Simulation summary

Task: estimate the r²SCAN result for CuO7Si2Sr2 in P-421m.
Answer: avg. Bader charge (Sr) 1.68 e, avg. Bader charge (Cu) 1.22 e, avg. Bader charge (Si) 3.30 e and avg. Bader charge (O) -1.60 e